First-principles data

Crystal, Method, Minimum adsorbate–surface Br–Hf distance [Å], Length of the C–H bond in the adsorbed state [Å], Length of the C–Si bond in the adsorbed state [Å], Longest silicon-bromine bond length in the adsorbate [Å]
SiBr₃CH₃ on Si-terminated HfSi(210) (b < c < a setting), rev-vdW-DF2, 2.87, 1.10, 1.85, 2.30